DFT results

In the lab, SiO2 (amorphous) shows an ionisation energy of 9.4 eV.
Task: estimate the DFT-PBEsol result for the (0001) surface of α-quartz SiO2 (space group P3221) (9.2 Å film).
Answer: ionization potential 8.41 eV

Task: estimate the DFT-PBEsol result for a neutral O vacancy (site 1 of 4) in GeSiO4 (space group P21) (24-atom cell).
Answer: mean outward relaxation of the nearest neighbours around the defect -0.311 Å and largest atomic shift in the host crystal 0.813 Å

Q: What does DFT-PBEsol give for a (110)-oriented film of ScAg (thickness ~7 Å, Lu replacing the outermost Sc atoms)?
A: The WF is 3.64 eV.

Q: What does SevenNet-l3i5 (machine-learned potential) give for orthorhombic ordered NiAs0.75Sb0.25 (space group Pmm2, No. 25)?
A: The volume is 15.3 Å^3/atom.